Formula & Space group & Method & Real part of the dielectric function at 633 nm & Imaginary relative permittivity (2nk) at 633 nm \\
\hline
ZrPd3In2 & P4/mmm & r²SCAN & -11 & 15 \\
Sr2CaPd3Sb4 & P-4m2 & r2SCAN+rVV10 & 2.5 & 7.4 \\
NiGaSb & F-43m & r²SCAN & 18 & 30 \\
Y4PtZn3 & P4/mmm & r²SCAN & -1.5 & 15 \\
LaAuZn & P-6m2 & r²SCAN & -11 & 12 \\
TiNiIrGa & I-4m2 & r²SCAN & 11 & 26 \\
Au4Zn4Sn & I4/m & r²SCAN & -29 & 21 \\
Y3Ir2Si4 & C2/m & r²SCAN & -2.1 & 13 \\
Ca2Ag3Zn5 & P-4m2 & r²SCAN & -20 & 9.7 \\
FrAu & Cmcm & r²SCAN & 6.5 & 7.0 \\
Ca2Au7Zn & P-4m2 & r²SCAN & -8.1 & 11 \\
Y3Ta2N6 & I4/mmm & r²SCAN & 6.2 & 1.8 \\
ZrVMo14 & Cmmm & r²SCAN & -1.8 & 31 \\
Sr2Ni4GaGe3 & P-4m2 & r²SCAN & -8.7 & 11 \\
Ta3Nb2Mo & P2_1/m & r²SCAN & -2.7 & 18 \\
Sr3Ag2Al4 & C2/m & r²SCAN & -5.9 & 12 \\